Crystal  Symmetry  Theory  Remark  Energy of mixing ΔE_mix (reference states: La₂SbBr₂ and La₂AsBr₂, both in space group P3̄m1) [meV/atom]
trigonal La₆Sb₂AsBr₆  P3̄1m, #162  vdW-DF2  doubtful: it includes the strain energy of another functional's geometry  6.237